| compound | system | method | q_Bader of the reacting H atom at the TS [e] | q_Bader of the reacting Ni atom at the TS [e] |
|---|---|---|---|---|
| α-cristobalite SiO2(101) with 4.9 single silanols per nm² | reaction O-H* + Ni(EtCp)2 → O-Ni(EtCp)* + EtCpH (first ligand exchange), 1.63 nm² cell | r²SCAN+rVV10 | 0.42 | 0.93 |